DFT results

TiMo3Ga2C2 (P3m1) by DFT-r2SCAN => energy of formation -0.35 eV/atom
Ca11Pd4Ag9 (Cmmm) by DFT-r2SCAN => energy of formation -0.41 eV/atom
Hf3Ga3Al (Cmcm) by DFT-r2SCAN => unscreened plasma energy of free electrons 3.59 eV, least unscreened plasma energy over polarisations 3.45 eV, lowest plasmon 16.59 eV, sunlight absorbed by an opaque piece 48 %, daylight through a 10 nm film 28 %, width of hyperbolic range 0.00 eV
Ce4O4I3Br (P4mm) by r2SCAN+rVV10 => mean Bader basin volume (Ce) 19.2 Å³, mean Bader basin volume (O) 12.9 Å³, mean Bader basin volume (I) 43.7 Å³, mean Bader basin volume (Br) 34.2 Å³